We ran rev-vdW-DF2 on the reaction cyclo[CH(SiH2)CHCHCHCH]* → (Cp)* + SiH2* on Si-terminated PtSi(011) (axes b < a < c) (remark: a much lower path may exist) and found that its Si-C distance in the transition state (breaking bond) is 2.32 Å, its magnitude of the transition state's imaginary frequency (rigid slab) is 143 cm-1, its net Bader charge on the adsorbate in the transition state is -0.07 e and its zero-point correction to the forward barrier is -0.04 eV. When the reaction Si(CH3)2(OC(CH3)(CHC(CH3)(O)))* → Si(CH3)(OC(CH3)(CHC(CH3)(O)))* + CH3* on Ru(0001) is calculated with rev-vdW-DF2, the Si-C distance in the transition state (breaking bond) is 2.30 Å, the magnitude of the transition state's imaginary frequency (rigid slab) is 162 cm-1, the net Bader charge on the adsorbate in the transition state is -0.43 e and the zero-point correction to the forward barrier is -0.03 eV. We ran rev-vdW-DF2 on the reaction cyclo[CH(SiCl)CHCHCHCH]* → (Cp)* + SiCl* on Si/Ti-terminated C54-TiSi2(131) (axes a < b < c) (remark: an earlier saddle may be higher) and found that its Si-C distance in the transition state (breaking bond) is 3.56 Å, its magnitude of the transition state's imaginary frequency (rigid slab) is 61 cm-1, its net Bader charge on the adsorbate in the transition state is -0.68 e and its zero-point correction to the forward barrier is 0.06 eV. When cyclo[CH(SiH)CHCHCHCH](ads) → C5H5(ads) + SiH(ads) over Si-terminated CoSi2 (111) is calculated with rev-vdW-DF2 (remark: the barrier may be too low, as DFT didn't follow the whole path), the Si-C distance in the transition state (breaking bond) is 2.91 Å, the magnitude of the transition state's imaginary frequency (rigid slab) is 97 cm-1, the net Bader charge on the adsorbate in the transition state is -0.54 e and the zero-point correction to the forward barrier is -0.05 eV. When the reaction cyclo[CH(SiCl2)CHCHCHCH]* → (Cp)* + SiCl2* on Ni/Si-terminated NiSi(010) (axes b < a < c) is calculated with rev-vdW-DF2, the Si-C distance in the transition state (breaking bond) is 2.23 Å, the magnitude of the transition state's imaginary frequency (rigid slab) is 133 cm-1, the net Bader charge on the adsorbate in the transition state is -1.31 e and the zero-point correction to the forward barrier is -0.04 eV. We ran rev-vdW-DF2 on cyclo[CH(SiH2)CHCHCHCH](ads) → C5H5(ads) + SiH2(ads) over Si-terminated NiSi2 (111) and found that its Si-C distance in the transition state (breaking bond) is 2.51 Å, its magnitude of the transition state's imaginary frequency (rigid slab) is 196 cm-1, its net Bader charge on the adsorbate in the transition state is -0.54 e and its zero-point correction to the forward barrier is -0.07 eV. When cyclo[CH(SiH3)CHCHCHCH](ads) → C5H5(ads) + SiH3(ads) over Co/Si-terminated CoSi (100) is calculated with rev-vdW-DF2 (remark: it probably has a faster way to split), the Si-C distance in the transition state (breaking bond) is 2.51 Å, the magnitude of the transition state's imaginary frequency (rigid slab) is 200 cm-1, the net Bader charge on the adsorbate in the transition state is -0.38 e and the zero-point correction to the forward barrier is -0.03 eV. When the reaction Si(CH3)2(N(C(CH3)(NCH3))(CH3))* → Si(CH3)(N(C(CH3)(NCH3))(CH3))* + CH3* on Cu(111) is calculated with rev-vdW-DF2, the Si-C distance in the transition state (breaking bond) is 2.90 Å, the magnitude of the transition state's imaginary frequency (rigid slab) is 105 cm-1, the net Bader charge on the adsorbate in the transition state is -0.10 e and the zero-point correction to the forward barrier is -0.06 eV. We ran rev-vdW-DF2 on the splitting of adsorbed cyclo[CH(SiH3)CHCHCHCH] into surface-bound cyclopentadienyl and SiH3 on the silicon-terminated (210) face of TiSi (lattice constants b < c < a) and found that its Si-C distance in the transition state (breaking bond) is 2.96 Å, its magnitude of the transition state's imaginary frequency (rigid slab) is 34 cm-1, its net Bader charge on the adsorbate in the transition state is -0.74 e and its zero-point correction to the forward barrier is -0.06 eV. We ran rev-vdW-DF2 on cyclo[CH(SiH)CHCHCHCH]* decomposition to adsorbed cyclopentadienyl and SiH* over Ni-terminated δ-Ni2Si(100) (indexed with b < a < c) and found that its Si-C distance in the transition state (breaking bond) is 2.61 Å, its magnitude of the transition state's imaginary frequency (rigid slab) is 193 cm-1, its net Bader charge on the adsorbate in the transition state is 0.11 e and its zero-point correction to the forward barrier is -0.01 eV. When the surface reaction SiF(CH3)2_ads → SiFCH3_ads + CH3_ads over W(110) is calculated with rev-vdW-DF2, the Si-C distance in the transition state (breaking bond) is 2.31 Å, the magnitude of the transition state's imaginary frequency (rigid slab) is 111 cm-1, the net Bader charge on the adsorbate in the transition state is -0.56 e and the zero-point correction to the forward barrier is -0.05 eV. We ran rev-vdW-DF2 on splitting of cyclo[CH(SiI2)CHCHCHCH]* into cyclopentadienyl* and SiI2* on CsCl-type RuSi(110) with mixed Ru/Si termination and found that its Si-C distance in the transition state (breaking bond) is 2.83 Å, its magnitude of the transition state's imaginary frequency (rigid slab) is 89 cm-1, its net Bader charge on the adsorbate in the transition state is -0.07 e and its zero-point correction to the forward barrier is -0.05 eV. We ran rev-vdW-DF2 on cyclo[CH(SiI3)CHCHCHCH]* → Cp* + SiI3* (* = adsorbed) on Si-terminated tetragonal MoSi2(112) and found that its Si-C distance in the transition state (breaking bond) is 2.73 Å, its magnitude of the transition state's imaginary frequency (rigid slab) is 32 cm-1, its net Bader charge on the adsorbate in the transition state is -0.95 e and its zero-point correction to the forward barrier is -0.08 eV. We ran rev-vdW-DF2 on the reaction Si(CH3)3(N(C(CH3)(NCH3))(CH3))* → Si(CH3)2(N(C(CH3)(NCH3))(CH3))* + CH3* on Ir(111) and found that its Si-C distance in the transition state (breaking bond) is 2.07 Å, its magnitude of the transition state's imaginary frequency (rigid slab) is 194 cm-1, its net Bader charge on the adsorbate in the transition state is -0.07 e and its zero-point correction to the forward barrier is -0.06 eV. We ran rev-vdW-DF2 on the reaction cyclo[CH(SiH)CHCHCHCH]* → (Cp)* + SiH* on Si-terminated ZrSi2(021) (axes c < a < b) and found that its Si-C distance in the transition state (breaking bond) is 2.25 Å, its magnitude of the transition state's imaginary frequency (rigid slab) is 127 cm-1, its net Bader charge on the adsorbate in the transition state is -0.50 e and its zero-point correction to the forward barrier is -0.04 eV. We ran rev-vdW-DF2 on cyclopentadienyl formation via cyclo[CH(SiH)CHCHCHCH]* → C5H5* + SiH* on MnP-type RhSi(011) with Si termination (lattice constants b < a < c) and found that its Si-C distance in the transition state (breaking bond) is 2.21 Å, its magnitude of the transition state's imaginary frequency (rigid slab) is 108 cm-1, its net Bader charge on the adsorbate in the transition state is -0.46 e and its zero-point correction to the forward barrier is -0.05 eV.